First-principles data

[r2SCAN with HSE06 band edges] Ag5(PO4)Se in P4/nmm, No. 129, substitutional samarium impurity at the silver site, Wyckoff 2c, x = 0.25, y = 0.25, z = 0.03, in the chemical potential limit that most favors the defect (remark: further charges may be stable): formation energy with Fermi level at valence band top (charge +2) = 1.90 eV, formation energy with Fermi level at valence band top (charge +1) = 3.16 eV, formation energy with Fermi level at valence band top (charge 0) = 4.49 eV
[DD-RSH-CAM] 15R-zinc sulfide, substitutional lithium impurity at the zinc site, on the 3a site, fractional coordinates 0, 0, 0 (remark: further charges may be stable): transition level above valence band (+1/0) = 0.56 eV, transition level below conduction band (+1/0) = 3.57 eV, transition level above valence band (0/-1) = 0.58 eV, transition level below conduction band (0/-1) = 3.56 eV; vs experiment: ZnS (phase not stated): defect level above the valence band = 150 meV (for Li, acceptor)
[DFT (r2SCAN)] manganese silicon nitride (100) surface in Pna2_1, No. 33, top layer N, then MnSi, from the bulk band edges: electron affinity = 2.24 eV
[r2SCAN+rVV10 with HSE06 band edges] HgZn3Te4 in Pmn21, Hg on Zn's site, site 4b at 0.25 0.34 0.49, in the growth that favours it most: formation energy with Fermi level in mid gap = 0.07 eV
[r2SCAN+rVV10] CuHg2AlSe4 in I-4, No. 82, single Cu ↔ Hg site swap, charge: 0: energy to exchange two nearby atoms = 0.24 eV
[DFT (r2SCAN)] Sc4Pd2AuZn in R-3m, (0001) surface, ending in half a plane of Au over Sc: work function = 3.38 eV
[r2SCAN+rVV10 with HSE06 band edges] ordered AgGa0.5Al0.5Te2 in I-4, No. 82, substitutional vanadium impurity at the gallium site, at the defect's most favorable μ limit: formation energy with Fermi level in mid gap = 0.82 eV
[DFT (r2SCAN)] LaPd0.5Y0.5O3 in Pnma, No. 62, random-alloy phase: formation energy = -2.94 eV/atom
[r2SCAN+rVV10] BiGe4Te5 in Immm, No. 71: volume = 27.5 Å³/atom
[r2SCAN+rVV10] Ba2HfS4 in I4/mmm, No. 139, neutral hafnium vacancy, Hf-rich limit: formation energy = 8.06 eV
[DFT (r2SCAN)] ordered Y2AgGa0.5Al0.5 (0001) surface in R-3m, No. 166, top layer a half layer of Ag, then Y: mean surface energy = 1.18 J/m², mean tensile surface stress averaged over directions = 1.5 N/m
[DFT (r2SCAN)] monopotassium phosphoramidate (001) surface in P2_1/c, No. 14, top layer K, then O: outer atoms move out from slab middle (K) = -0.25 Å
[DFT (r2SCAN)] RuAsTe in P21/c, (100) surface, ending in Te over Ru, from the bulk band edges: electron affinity = 4.06 eV
[r2SCAN with HSE06 band edges] hexagonal magnesium boron nitride, nitrogen antisite on the boron site, at the defect's most favorable μ limit: formation energy with Fermi level in mid gap = 3.78 eV
[r2SCAN+rVV10 with HSE06 band edges] MgInAlTe4 in I-4, In on Al's site, in the growth that favours it most: formation energy with Fermi level in mid gap = 0.02 eV
[hybrid DFT (HSE06)] monoclinic hafnium oxide in P2_1/c, No. 14, substitutional indium impurity at the hafnium site: transition level above valence band (0/-1) = 0.57 eV, transition level below conduction band (0/-1) = 5.11 eV
[DFT (r2SCAN)] In2TeO6 in P321, (11-20) surface, ending in 2 In over 2 O and, on the other side, ending in In over 4 O: mean surface energy = 1.32 J/m², filled surface states above valence top = 0.43 eV, mean tensile surface stress averaged over directions = -0.8 N/m
[DFT (r2SCAN)] B2 MgAg (111) surface in Pm-3m, No. 221, top layer a half layer of Ag, then Mg: surface energy = 1.08 J/m2
[DD-RSH-CAM] ordered Mg0.75Hg0.25S in Pmn2_1, No. 31, hydrogen at an interstitial site: transition level above valence band (+1/-1) = 3.18 eV, transition level below conduction band (+1/-1) = 0.88 eV
[r2SCAN+rVV10 with HSE06 band edges] BaIn2Se4 in Fddd, K on Ba's site, site 8b at 0.12 0.12 0.62 (remark: further charges may be stable): zero phonon line (electron capture at charge 0) = 2.25 eV, relaxation energy (electron capture at charge 0) = 0.51 eV, mean phonon energy (electron capture at charge 0) = 15 meV, lower bound on the Huang Rhys factor (electron capture at charge 0) = 35.0, classical barrier to nonradiative capture (electron capture at charge 0) = 1.48 eV, emission peak if radiative (electron capture at charge 0) = 1.74 eV
[r2SCAN+U+rVV10] HgFe2Br6Cl2 in P-3, No. 147: layer electron affinity = 6.11 eV, layer thickness between outermost nuclei = 9.15 Å, layer strain when freed = 0.0 %, layer spacing in the crystal = 9.27 Å, shortest contact between layers = 3.72 Å
[DFT (r2SCAN)] Sc5Ge3 (10-11) surface in P6_3/mcm, No. 193, top layer a half layer of Sc, then Ge, Sc, ScGe, Sc, Ge, 2 Sc and Ge: outer atoms move out from slab middle (Sc) = -0.30 Å
[r2SCAN+rVV10] Nb2NiSe2S4 in C2/m, No. 12: layer spacing in the crystal = 5.98 Å, shortest contact between layers = 3.46 Å
[DFT (r2SCAN)] CdSiP2 in I-42d: energy above hull = 0.0 meV/atom, cohesive energy = 3.42 eV/atom, density = 3.96 g/cm³; vs experiment: density = 4 g/cm³ (chalcopyrite)
[r2SCAN with HSE06 band edges] bismuth metasilicate in Cmc2_1, No. 36, silicon vacancy: unpaired electrons (charge -2) = 0.00, unpaired electrons (charge -4) = 0.00
[DFT (r2SCAN)] Ta3Mo5 in Immm, (001) surface, ending in TaMo over TaMo and Mo and, on the other side, ending in TaMo over Mo: mean surface energy = 3.02 J/m², mean tensile surface stress averaged over directions = 3.6 N/m
[hybrid DFT (HSE06)] Ca2CrHfO6 (001) surface in P2_1/c, No. 14, top layer O, then 2 Ca, from the bulk band edges: electron affinity = 2.73 eV
[hybrid DFT (HSE06)] In(SeO3)Cl in Pbca, No. 61: calculated layer band gap = 5.20 eV
[r2SCAN with HSE06 band edges] Li8PbO6 in R-3, O vacancy (remark: further charges may be stable): transition level above valence band (+2/+1) = 2.01 eV, transition level below conduction band (+2/+1) = 2.07 eV, transition level above valence band (+1/0) = 2.21 eV, transition level below conduction band (+1/0) = 1.87 eV
[DFT (r2SCAN)] UCu4Al8 (101) surface in I4/mmm, No. 139, top layer a half layer of Al, then Al and Cu2Al2: work function = 4.31 eV
[DFT (r2SCAN)] zinc-blende GaP in F-43m, Cd on Ga's site next to Mg on Ga's site: transition level above valence band (-1/-2) = 0.37 eV
[DFT (r2SCAN)] CeRh2Ge2 (101) surface in I4/mmm, No. 139, top layer Ge, then Rh: outer atoms move out from slab middle (Ge) = 0.06 Å